PBE run on Cd2SeSO8 (Pm), Bi substituting for Cd (site 2 of 2), 1 in 4 (remark: doubtful) finished: substitutional energy = 1.2 eV
HSE06@PBE run on CaH2 (P42/mnm) finished: calculated electronic band gap = 4.0 eV
PBEsol+D3(BJ) run on InGaAl3N5 (R3m), Pb substituting for In, 1 in 4 (remark: doubtful: it includes the strain energy of another functional's geometry) finished: substitutional energy = 2.6 eV
MACE-MPA-0 (machine-learned potential) run on lithium oxide chloride (Pm-3m), neutral O vacancy, 40-atom simulation cell, with respect to the elemental phases finished: E_f = 6.2 eV
HSE06@PBE run on zirconium orthogermanate (010) surface (Cmmm), t_film = 10.0 Å finished: conduction band minimum below the vacuum level = 5.6 eV
PBE run on zirconium disulphide, neutral S vacancy in a sheet, Zr-rich case, periodic cell with 36 atoms (remark: doubtful: it includes the strain energy of another functional's geometry) finished: E_f = 0.4 eV
PBE run on Hf2ZrCN2 (010) surface (Imm2), t_film = 6.9 Å finished: E_surf = 1.5 J/m2
PBEsol run on ilmenite lithium metaniobate (11-20) surface, t_film = 5.2 Å finished: mean NN distance = 1.886 Å, film thickness (nucleus to nucleus) = 4.442 Å, shortest interatomic distance d_min = 1.796 Å